Calculated properties

[PBE0-D3(BJ)//ωB97X-D3(BJ)] gas-phase ligand exchange Ni(dmap)2 + Si2H6 → NiH(dmap) + CH3N(CH3)CH2CH(CH3)OSiH2SiH3, dmap: 1-dimethylamino-2-propoxide (remark: not checked against measurements): reaction enthalpy ΔHr (298 K) = 75.0 kJ mol⁻¹
[PBE0-D3(BJ)//ωB97X-D3(BJ)] MoOCl3 + SiCl3 → MoOCl2 + SiCl4 (abstraction, gas phase) (remark: the same calculation in ωB97M-V missed its lab check on transition metals' reaction enthalpies): reaction enthalpy ΔHr (298 K) = -120.1 kJ mol⁻¹
[ωB97M-V//ωB97X-D3(BJ)] ligand-exchange pathway from Ta(CH3O)5 + SiH2Cl2 to Ta(CH3O)4Cl + SiH2ClOCH3 in the gas phase (remark: not checked against measurements): reaction enthalpy ΔHr (298 K) = -44.7 kJ mol⁻¹, Gibbs free energy of reaction at 100 °C and 1 bar = -45.9 kJ mol⁻¹, Gibbs free energy of reaction at 200 °C and 1 bar = -46.2 kJ mol⁻¹, Gibbs free energy of reaction at 300 °C and 1 bar = -46.5 kJ mol⁻¹, Gibbs free energy of reaction at 400 °C and 1 bar = -46.8 kJ mol⁻¹
[ωB97M-V//ωB97X-D3(BJ)] gas-phase ligand-exchange reaction Hf(N(CH3)2)4 + SiH2Cl2 → Hf(N(CH3)2)3Cl + SiH2ClN(CH3)2 (remark: not checked against measurements): reaction enthalpy ΔHr (298 K) = -96.2 kJ mol⁻¹, Gibbs free energy of reaction at 100 °C and 1 bar = -95.8 kJ mol⁻¹, Gibbs free energy of reaction at 200 °C and 1 bar = -95.9 kJ mol⁻¹, Gibbs free energy of reaction at 300 °C and 1 bar = -96.1 kJ mol⁻¹, Gibbs free energy of reaction at 400 °C and 1 bar = -96.3 kJ mol⁻¹
[PBE0-D3(BJ)//ωB97X-D3(BJ)] gas-phase ligand exchange Hf(N(CH3)2)4 + AlI3 → Hf(N(CH3)2)3I + Al(N(CH3)2)I2 (remark: not checked against measurements): reaction enthalpy ΔHr (298 K) = -67.7 kJ mol⁻¹
[ωB97M-V//ωB97X-D3(BJ)] gas-phase abstraction Rh(MeCp)(chd) + O → Rh(cyclo[C(CH2)CHCHCHCH])(chd) + OH, chd: 1,3-cyclohexadiene (remark: this method missed its lab check on transition metals' reaction enthalpies): reaction enthalpy ΔHr (298 K) = -45.7 kJ mol⁻¹, Gibbs free energy of reaction at 100 °C and 1 bar = -55.0 kJ mol⁻¹, Gibbs free energy of reaction at 200 °C and 1 bar = -57.7 kJ mol⁻¹, Gibbs free energy of reaction at 300 °C and 1 bar = -60.6 kJ mol⁻¹, Gibbs free energy of reaction at 400 °C and 1 bar = -63.5 kJ mol⁻¹
[PBE0-D3(BJ)//ωB97X-D3(BJ)] Cl + Al(C2H5)3 → HCl + Al(CH3CH)(C2H5)2 (abstraction, gas phase): reaction enthalpy ΔHr (298 K) = -50.2 kJ mol⁻¹
[r2SCAN-D4//ωB97X-D3(BJ)] addition reaction MoOCl4 + HF → Mo(OH)Cl4F in the gas phase (remark: not checked against measurements): reaction enthalpy ΔHr (298 K) = 26.8 kJ mol⁻¹
[PBE0-D3(BJ)//ωB97X-D3(BJ)] gas-phase abstraction MoH2(EtCp)2 + H → MoH2(cyclo[C(CH2CH2)CHCHCHCH])(EtCp) + H2 (remark: the same calculation in ωB97M-V missed its lab check on transition metals' reaction enthalpies): reaction enthalpy ΔHr (298 K) = -5.7 kJ mol⁻¹
[PW6B95-D3(BJ)//ωB97X-D3(BJ)] insertion reaction VCl4 + SiF2 → V(SiClF2)Cl3 in the gas phase (remark: the same calculation in ωB97M-V missed its lab check on transition metals' reaction enthalpies): reaction enthalpy ΔHr (298 K) = -116.4 kJ mol⁻¹
[ωB97M-V//ωB97X-D3(BJ)] homogeneous gas-phase protolytic reaction between Pt(OH)F5 and H2O producing Pt(OH)2F4 and HF (remark: this method missed its lab check on transition metals' reaction enthalpies; strong spin-orbit coupling is left out): reaction enthalpy ΔHr (298 K) = -68.8 kJ mol⁻¹, Gibbs free energy of reaction at 100 °C and 1 bar = -61.5 kJ mol⁻¹, Gibbs free energy of reaction at 200 °C and 1 bar = -59.7 kJ mol⁻¹, Gibbs free energy of reaction at 300 °C and 1 bar = -58.0 kJ mol⁻¹, Gibbs free energy of reaction at 400 °C and 1 bar = -56.3 kJ mol⁻¹
[CCSD(T)//ωB97X-D3(BJ)] ligand-exchange pathway from HfF4 + In(CH3)3 to Hf(CH3)F3 + In(CH3)2F in the gas phase (remark: not checked against measurements): reaction enthalpy ΔHr (298 K) = 97.7 kJ mol⁻¹
[r2SCAN-D4//ωB97X-D3(BJ)] ligand-exchange pathway from SiCl2(CH3)2 + Al(CH3)3 to SiCl(CH3)3 + Al(CH3)2Cl in the gas phase (remark: not checked against measurements): reaction enthalpy ΔHr (298 K) = -75.1 kJ mol⁻¹
[r2SCAN-D4//ωB97X-D3(BJ)] homogeneous gas-phase protolytic reaction between SiHCl(NH2)2 and NH3 producing SiH(NH2)3 and HCl: reaction enthalpy ΔHr (298 K) = 46.4 kJ mol⁻¹
[ωB97M-V//ωB97X-D3(BJ)] homogeneous gas-phase protolytic reaction between WH2Cl4 and H2 producing WH3Cl3 and HCl (remark: this method missed its lab check on transition metals' reaction enthalpies): reaction enthalpy ΔHr (298 K) = 19.5 kJ mol⁻¹, Gibbs free energy of reaction at 100 °C and 1 bar = 11.4 kJ mol⁻¹, Gibbs free energy of reaction at 200 °C and 1 bar = 9.4 kJ mol⁻¹, Gibbs free energy of reaction at 300 °C and 1 bar = 7.7 kJ mol⁻¹, Gibbs free energy of reaction at 400 °C and 1 bar = 6.1 kJ mol⁻¹
[r2SCAN-D4//ωB97X-D3(BJ)] homogeneous gas-phase protolytic reaction between Rh(CH3O)Cl2 and CH3OH producing Rh(CH3O)2Cl and HCl (remark: the same calculation in ωB97M-V missed its lab check on transition metals' reaction enthalpies): reaction enthalpy ΔHr (298 K) = 19.2 kJ mol⁻¹
[PW6B95-D3(BJ)//ωB97X-D3(BJ)] the gas-phase abstraction Ir(cod)Cp + CH3 → Ir(cyclo[CH2CH2CHCHCH2CHCHCH])Cp + CH4, cod: 1,5-cyclooctadiene (remark: the same calculation in ωB97M-V missed its lab check on transition metals' reaction enthalpies): reaction enthalpy ΔHr (298 K) = -64.0 kJ mol⁻¹
[PW6B95-D3(BJ)//ωB97X-D3(BJ)] ligand-exchange pathway from Ta(CH3)3Cl2 + Zn(C2H5)2 to Ta(C2H5)(CH3)2Cl2 + Zn(C2H5)(CH3) in the gas phase (remark: not checked against measurements): reaction enthalpy ΔHr (298 K) = -13.7 kJ mol⁻¹
[CCSD(T)//ωB97X-D3(BJ)] insertion reaction AlH(CH3)2 + GeH2 → Al(GeH3)(CH3)2 in the gas phase: reaction enthalpy ΔHr (298 K) = -191.3 kJ mol⁻¹
[CCSD(T)//ωB97X-D3(BJ)] homogeneous gas-phase protolytic reaction between MoO(OH)Cl3 and H2O producing MoO(OH)2Cl2 and HCl (remark: the same calculation in ωB97M-V missed its lab check on transition metals' reaction enthalpies): reaction enthalpy ΔHr (298 K) = -5.0 kJ mol⁻¹
[PBE0-D3(BJ)//ωB97X-D3(BJ)] O + Si(CH3)4 → OH + Si(CH2)(CH3)3 (abstraction, gas phase): reaction enthalpy ΔHr (298 K) = -11.1 kJ mol⁻¹
[CCSD(T)//ωB97X-D3(BJ)] homogeneous gas-phase protolytic reaction between SnClF3 and HF producing SnF4 and HCl: reaction enthalpy ΔHr (298 K) = 37.9 kJ mol⁻¹
[r2SCAN+rVV10//PBE0-D3(BJ)] gas-phase reaction CF2C(OH)CHC(CF3)OH → CF3C(O)CHC(CF2)OH + H (remark: not checked against measurements): heat of reaction, ΔH, at 298 K = 261.9 kJ mol⁻¹
[ωB97M-V//ωB97X-D3(BJ)] homogeneous gas-phase protolytic reaction between AlH(CH3)2 and H2 producing AlH2(CH3) and CH4: reaction enthalpy ΔHr (298 K) = -13.0 kJ mol⁻¹, Gibbs free energy of reaction at 100 °C and 1 bar = -16.5 kJ mol⁻¹, Gibbs free energy of reaction at 200 °C and 1 bar = -17.2 kJ mol⁻¹, Gibbs free energy of reaction at 300 °C and 1 bar = -17.6 kJ mol⁻¹, Gibbs free energy of reaction at 400 °C and 1 bar = -17.8 kJ mol⁻¹
[PBE0-D3(BJ)//ωB97X-D3(BJ)] the gas-phase abstraction Mo((CH3)3CN)2Cl2 + CH3 → Mo((CH3)3CN)2Cl + CH3Cl (remark: the same calculation in ωB97M-V missed its lab check on transition metals' reaction enthalpies): reaction enthalpy ΔHr (298 K) = 60.3 kJ mol⁻¹
[ωB97M-V//ωB97X-D3(BJ)] W(CO)5 + CH3OH → WH(CH3O)(CO)5 (gas phase, oxidative addition) (remark: this method missed its lab check on transition metals' reaction enthalpies; the path may end in a higher isomer of the product): reaction enthalpy ΔHr (298 K) = -42.0 kJ mol⁻¹, Gibbs free energy of reaction at 100 °C and 1 bar = 14.5 kJ mol⁻¹, Gibbs free energy of reaction at 200 °C and 1 bar = 29.9 kJ mol⁻¹, Gibbs free energy of reaction at 300 °C and 1 bar = 45.0 kJ mol⁻¹, Gibbs free energy of reaction at 400 °C and 1 bar = 60.0 kJ mol⁻¹
[PW6B95-D3(BJ)//ωB97X-D3(BJ)] ligand-exchange pathway from BCl2CH2CH3 + Zn(C2H5)2 to BCl(CH2CH3)2 + Zn(C2H5)Cl in the gas phase (remark: not checked against measurements): reaction enthalpy ΔHr (298 K) = -94.2 kJ mol⁻¹
[PBE0-D3(BJ)//ωB97X-D3(BJ)] insertion reaction SiH2Cl2 + SiHCl → SiH2ClSiHCl2 in the gas phase: reaction enthalpy ΔHr (298 K) = -200.0 kJ mol⁻¹
[PBE0-D3(BJ)//ωB97X-D3(BJ)] the gas-phase protolysis WBr5 + (CH3)3CNH2 → W((CH3)3CNH)Br4 + HBr (remark: the same calculation in ωB97M-V missed its lab check on transition metals' reaction enthalpies; strong spin-orbit coupling is left out): reaction enthalpy ΔHr (298 K) = -15.0 kJ mol⁻¹
[r2SCAN-D4//ωB97X-D3(BJ)] the gas-phase protolysis TaFI4 + HF → TaF2I3 + HI (remark: the same calculation in ωB97M-V missed its lab check on transition metals' reaction enthalpies): reaction enthalpy ΔHr (298 K) = -66.2 kJ mol⁻¹
[PW6B95-D3(BJ)//ωB97X-D3(BJ)] homogeneous gas-phase protolytic reaction between RhCl(CO)2 and HBr producing RhBr(CO)2 and HCl (remark: the same calculation in ωB97M-V missed its lab check on transition metals' reaction enthalpies): reaction enthalpy ΔHr (298 K) = -18.8 kJ mol⁻¹
[CCSD(T)//ωB97X-D3(BJ)] homogeneous gas-phase protolytic reaction between In(NH2)Cl2 and NH3 producing In(NH2)2Cl and HCl: reaction enthalpy ΔHr (298 K) = 93.6 kJ mol⁻¹